Calculated properties

1. Sc2Rh5SnGe2 [P4/mbm]: r2SCAN meta-GGA average Bader volume per Sc atom 10.8 Å^3, average Bader volume per Rh atom 19.0 Å^3, average Bader volume per Sn atom 17.6 Å^3, average Bader volume per Ge atom 13.4 Å^3
2. Y4Ru2In5 [P2/m]: r2SCAN meta-GGA average Bader volume per Y atom 16.6 Å^3, average Bader volume per Ru atom 24.6 Å^3, average Bader volume per In atom 30.0 Å^3
3. C13H16ClN5O3PtS [P-1]: r2SCAN+rVV10 average Bader volume per Pt atom 24.1 Å^3, average Bader volume per C atom 10.3 Å^3, average Bader volume per O atom 16.3 Å^3, average Bader volume per N atom 10.1 Å^3, average Bader volume per H atom 5.6 Å^3, average Bader volume per S atom 24.8 Å^3
4. Ag3IrO4 [P4122]: r2SCAN meta-GGA average Bader volume per Ag atom 17.8 Å^3, average Bader volume per Ir atom 11.4 Å^3, average Bader volume per O atom 10.8 Å^3